Calculated properties

At the PBE0-D3(BJ)//ωB97X-D3(BJ) level, the gas-phase dissociative ionization e⁻ + GeMeF2 → GeMeF⁺ + F + 2 e⁻ (remark: not checked against measurements) shows a thermodynamic threshold energy at 0 K of 12.78 eV. According to ωB97M-V//ωB97X-D3(BJ), the gas-phase dissociative ionization e⁻ + TeH(NCO) → Te(NCO) + H⁺ + 2 e⁻ (remark: not checked against measurements) has a thermodynamic threshold energy at 0 K of 15.99 eV. At the PBE0-D3(BJ)//ωB97X-D3(BJ) level, dissociative ionization of gas-phase SiOCl(OH) by electron impact to give SiO(OH)⁺ + Cl + 2e⁻ (remark: not checked against measurements) shows a thermodynamic threshold energy at 0 K of 13.69 eV. At the ωB97M-V//ωB97X-D3(BJ) level, the gas-phase dissociative ionization e⁻ + InMe(NH3) → InMe + NH3⁺ + 2 e⁻ (remark: not checked against measurements) shows a thermodynamic threshold energy at 0 K of 10.44 eV. According to r²SCAN-D4//ωB97X-D3(BJ), the fragmentation of an isolated SiH2(AsH3) molecule into SiH2⁻ and AsH3 upon electron attachment (remark: not checked against measurements) has a thermodynamic threshold energy at 0 K of -0.41 eV. At the B2GP-PLYP-D3(BJ)//ωB97X-D3(BJ) level, the gas-phase dissociative ionization e⁻ + GaEt2 → GaEt + C2H5⁺ + 2 e⁻ (remark: not checked against measurements) shows a thermodynamic threshold energy at 0 K of 9.32 eV. At the ωB97M-V//ωB97X-D3(BJ) level, the gas-phase dipolar dissociation e⁻ + AgCl → Ag⁺ + Cl⁻ + e⁻ (remark: not checked against measurements) shows a thermodynamic threshold energy at 0 K of 7.00 eV. According to r²SCAN-D4//ωB97X-D3(BJ), the gas-phase dissociative ionization e⁻ + SiCl2(py) → SiCl2 + pyridine⁺ + 2 e⁻ (py: pyridine) (remark: not checked against measurements) has a thermodynamic threshold energy at 0 K of 9.89 eV. At the PBE0-D3(BJ)//ωB97X-D3(BJ) level, the gas-phase dissociative electron attachment e⁻ + BMeI → BMe + I⁻ (remark: not checked against measurements) shows a thermodynamic threshold energy at 0 K of -0.16 eV. According to r²SCAN-D4//ωB97X-D3(BJ), the dissociative (e,2e) ionization of gas-phase Ta(NH2)5 to NH2⁺ and neutral Ta(NH2)4 (remark: not checked against measurements) has a thermodynamic threshold energy at 0 K of 14.64 eV. According to r²SCAN-D4//ωB97X-D3(BJ), the gas-phase ion-pair formation e⁻ + In(OMe)2 → In(OMe)⁺ + OCH3⁻ + e⁻ (remark: not checked against measurements) has a thermodynamic threshold energy at 0 K of 8.04 eV. According to r²SCAN-D4//ωB97X-D3(BJ), the F⁺ + C + 2e⁻ channel in the electron ionization of gas-phase CF (remark: not checked against measurements) has a thermodynamic threshold energy at 0 K of 23.27 eV.